- migration of the Cl atom deeper into tetragonal MoSi2 at its Si-terminated (112) surface, 1.2 Cl atoms/nm², from its most stable site on the surface to that up to 2.15 Å deep: rev-vdW-DF2 + harmonic transition-state theory (remark: not checked against measurements; a lower route may have been missed; rough, as the saddle is mainly a motion of other atoms; the saddle leads to a state with a displaced host atom) base-10 logarithm of the rate constant in s⁻¹ at 200 °C -75.7, base-10 logarithm of the rate constant in s⁻¹ at 300 °C -60.5, base-10 logarithm of the rate constant in s⁻¹ at 400 °C -49.8
- SiBCN glass (H atomic fraction 8%, model stoichiometry Si28B24N54C8H10), reaction B-N + CH3OH → B-OCH3 + H-N of one molecule with one B-N bond, at one 1.43 Å bond picked as typical, with the attacked B bonded to 2 N and 1 C, and the leaving N to 2 B and 1 Si at angles of 107° and 120° to the bond: transition-state theory on r2SCAN+rVV10 (remark: not checked against measurements; the glass is a bond-switching model; other bonds change too; this glass's gap and easiest reactions may be those of defects; the highest of 2 saddles; the H passes by way of another atom; the attacked bond doesn't fully break; no tunnelling or back reaction) decadic logarithm of the rate coefficient in s⁻¹ for a molecule in the site neighbouring the bond at 400 °C -2.5, log10 per-bond rate (s⁻¹, equilibrated with 1 bar of gas, 400 °C) -3.6, decadic logarithm of the rate coefficient in s⁻¹ for a molecule in the site neighbouring the bond at 900 °C 3.0, log10 per-bond rate (s⁻¹, equilibrated with 1 bar of gas, 900 °C) -0.7
- near-surface diffusion of P deeper into Si/Ti-terminated Ti5Si3(0001), 2.1 P atoms/nm², from its most stable site up to 2.15 Å deep to that 2.15 to 4.3 Å deep: rev-vdW-DF2 + harmonic transition-state theory (remark: not checked against measurements) base-10 logarithm of the rate constant in s⁻¹ at 200 °C -23.3, base-10 logarithm of the rate constant in s⁻¹ at 300 °C -17.0, base-10 logarithm of the rate constant in s⁻¹ at 400 °C -12.5
- near-surface diffusion of B deeper into Al/Rh-terminated RhAl(110), 1.3 B atoms/nm², from its most stable site on the surface to that up to 2.15 Å deep: rev-vdW-DF2 + harmonic transition-state theory (remark: not checked against measurements; run without spin, though it may be magnetic) base-10 logarithm of the rate constant in s⁻¹ at 200 °C 2.9, base-10 logarithm of the rate constant in s⁻¹ at 300 °C 4.6, base-10 logarithm of the rate constant in s⁻¹ at 400 °C 5.8
- outward diffusion of H at the Ni-terminated δ-Ni2Si(100) surface, axes b < a < c, the most weakly bound atom of an adsorbed layer of 9.6 H atoms/nm² (5 per cell), with the others left on the surface, from its most stable site up to 2.15 Å deep to that on the surface, no tunneling: RPBE + harmonic transition-state theory on rescaled rev-vdW-DF2 geometries and vibrations (remark: not checked against measurements) base-10 logarithm of the rate constant in s⁻¹ at 200 °C 8.9, base-10 logarithm of the rate constant in s⁻¹ at 300 °C 9.6, base-10 logarithm of the rate constant in s⁻¹ at 400 °C 10.1